Calculated properties

HSE06 gives the Sn$_\text{Hf}$–Mg$_\text{Hf}$ pair in monoclinic HfO$_{2}$ [P2$_{1}$/c] (lowest-energy structure taken separately for each charge) (remark: not checked against measurements) a lowest principal value of the elastic dipole (positive if it expands the crystal) (charge -2, Fermi level at the valence band top) of -4.7 eV, a middle principal value of the elastic dipole (positive if it expands the crystal) (charge -2, Fermi level at the valence band top) of 0.3 eV and a highest principal value of the elastic dipole (positive if it expands the crystal) (charge -2, Fermi level at the valence band top) of 8.7 eV.

DD-r2SCAN gives the Ta$_\text{Hf}$–Ga$_\text{Hf}$ pair in HfZrO$_{4}$ [Pc] (atomically ordered alloy, global-minimum geometry for each charge state q) (remark: the supercell may bias an open shell's anisotropy; not checked against measurements) a lowest principal value of the elastic dipole (positive if it expands the crystal) (charge -1, Fermi level at the valence band top) of -5.4 eV, a middle principal value of the elastic dipole (positive if it expands the crystal) (charge -1, Fermi level at the valence band top) of -4.3 eV and a highest principal value of the elastic dipole (positive if it expands the crystal) (charge -1, Fermi level at the valence band top) of 3.0 eV.